First-principles data

| Formula | Symmetry | Case | Theory | Result |
|---|---|---|---|---|
| V4WRu | P4/mmm | (110) surface, 8.4 Å film | r2SCAN+SOC | density of states within about 0.2 eV of the Fermi level 0.961 states/eV per atom |
| CsTiSe2 | C2/c | - | r2SCAN | formation energy -1.49 eV/atom |
| La₃Cu₄Al₄ | I-42m | Ni_Cu, 1 out of 12 | r2SCAN | lattice constant a 7.685 Å; lattice constant c 7.689 Å; mean distance from the doped site to its 4 nearest neighbours 2.452 Å; change in volume per atom -0.381 % |
| rhombohedral BiAlO3 | R3c | Ca substituting for Bi, 1 in 8 | PBEsol | substitution energy -2.84 eV |